{"formula": "a free-standing (100) film of 6 cation layers cut from β (C2/m) Ga2O3", "case": "indexed on a 12.2 × 3.0 × 5.8 Å cell, 2×1 cell, bare, doped with 1 Sc for Ga per 35 Å² cell, dopants in the second cation layer", "xc": "r2SCAN on r2SCAN+rVV10 geometries", "remark": "the same calculation in r2SCAN+rVV10 missed its lab check", "dopant segregation energy referenced to the mid-film site, negative when segregation is favored [eV per Sc]": -0.063}
{"formula": "vacuum-separated HfO2 (100) slab containing 6 cation planes and constructed from the non-centrosymmetric orthorhombic structure (space group Pca2_1)", "case": "polar axis c, 1×2 cell, bare, doped with 2 Sc for Hf and 1 O vacancy per 51 Å² cell, dopants in the second cation layer", "xc": "r2SCAN on r2SCAN+rVV10 geometries", "remark": "the same calculation in r2SCAN+rVV10 missed its lab check; the doped film is only metastable with the dopants in the middle; includes a rearrangement of a face with the dopants in the middle", "dopant segregation energy referenced to the mid-film site, negative when segregation is favored [eV per Sc]": -0.130}
{"formula": "(0001) slab in vacuum with 7 cation layers cleaved from bulk wurtzite GaN (space group P6_3mc)", "case": "2×2 cell, with 3 × (OH⁻ added on the positive face and H⁺ added on the negative face), doped with 1 Sc for Ga per 35 Å² cell, dopants in the outermost cation layer at the polarization's negative face", "xc": "one-shot HSE06 on r2SCAN+rVV10 orbitals and geometries", "remark": "the same calculation in r2SCAN+rVV10 missed its lab check", "dopant segregation energy referenced to the mid-film site, negative when segregation is favored [eV per Sc]": 0.058}